DFT results

| crystal | symmetry | theory | formation energy [eV/atom] |
|---|---|---|---|
| ordered W<sub>0.5</sub>Mo<sub>0.5</sub>Pt | Cmmm | r2SCAN meta-GGA | -0.23 |